DFT results

Task: estimate the HSE06 result for tetragonal Li2Ti2CoIrSi2 [No. 122].
Answer: theoretical band gap 1.72 eV

Q: What does r2SCAN+rVV10 give for Cu2SiTe3 [Pnma]?
A: The theoretical band gap is 0.38 eV.

Task: estimate the r2SCAN+rVV10 result for hexagonal HgGa2Te2 [No. 187].
Answer: theoretical band gap 0.68 eV

Q: What does HSE06 give for CdGaAsS [Pmm2]?
A: The theoretical band gap is 1.18 eV.

Task: estimate the r2SCAN result for orthorhombic HfZrON2 [No. 73].
Answer: theoretical band gap 2.12 eV

Q: What does HSE06+D3 give for trigonal CuWTe2Cl [No. 156]?
A: The theoretical band gap is 1.43 eV.

Q: What does r2SCAN+rVV10 give for Cu2Ge3As2Te2 [Imm2]?
A: The theoretical band gap is 0.00 eV.

Task: estimate the HSE06 result for thoreaulite (SnTa2O6).
Answer: theoretical band gap 3.01 eV

Task: estimate the HSE06 result for tetragonal ZnGa2GeAs4 [No. 121].
Answer: theoretical band gap 1.27 eV

Q: What does HSE06 give for orthorhombic BaCu2O4 [No. 65]?
A: The theoretical band gap is 2.65 eV.

Q: What does HSE06 give for tetragonal CaPbSe2 [No. 123]?
A: The theoretical band gap is 1.02 eV.

Q: What does DD-r2SCANH with spin-orbit coupling give for monoclinic Bi2Ti4O11 (bismuth tetratitanate) [No. 15]?
A: The theoretical band gap is 3.88 eV.
Experiment gives it an optical gap of 3.24 eV (monoclinic, powder, UV-Vis diffuse reflectance).

Q: What does HSE06 give for tetragonal VS2 (vanadium(IV) sulfide) [No. 119]?
A: The theoretical band gap is 0.00 eV.

Task: estimate the HSE06 result for tetragonal AgIn2SbTe2 [No. 119].
Answer: theoretical band gap 0.50 eV

Q: What does HSE06 give for hexagonal VS (vanadium(II) sulfide) [No. 194]?
A: The theoretical band gap is 2.67 eV.

Task: estimate the HSE06 result for La2Ti4O11 [P21].
Answer: theoretical band gap 3.85 eV